First-principles data

compound; system; functional; remark; result
amorphous 2:1:2 indium-gallium-zinc oxide; mean spectrum of 8 random O atoms, defect-free quenched configuration #2, spectral broadening 1 eV, measured ZnO peak used as the energy calibration standard; LAK with a full core hole on r2SCAN geometries; "not checked against measurements; a learned potential made the glass"; "peak cross-section of the O K-edge absorption (1st of 2 peaks) 0.92 Mb; peak cross-section of the O K-edge absorption (2nd of 2 peaks) 0.79 Mb"
gaseous GaF3(C2H4); name: (ethylene)trifluorogallium; binary-encounter-Bethe (BEB) theory on Hartree-Fock orbitals with an ωB97M-V threshold; not checked against measurements; "peak total electron-impact ionization cross section 9.56 Å²; electron energy at the peak of the ionization cross section 106 eV"